Computed values

Sr2TaSnO6 (C2/m) | RPBE (remark: doubtful: it includes the strain energy of another functional's geometry) | E_f -2.35 eV atom⁻¹